Computed values

## a free-standing (101) film of 6 cation layers cut from tetragonal (P42/nmc) ZrO2, indexed on a 3.6 × 3.6 × 5.2 Å cell, with 2 H2O taken up on each face, doped with 2 Gd for Zr and 1 O vacancy per 45 Å² cell, dopants in the middle layers
r2SCAN+rVV10 results
remark: not checked against measurements
mean effective coordination number (ECoN) of Gd: 7.6
⟨d_bond⟩ of Gd: 2.351 Å
average atoms-in-molecules (AIM) charge on gadolinium: 2.13 e
d_min(Gd–Gd): 3.59 Å
minimum distance r_min from Gd to the O vacancy site: 4.04 Å
average change in bond vectors far from the dopants: 0.07 Å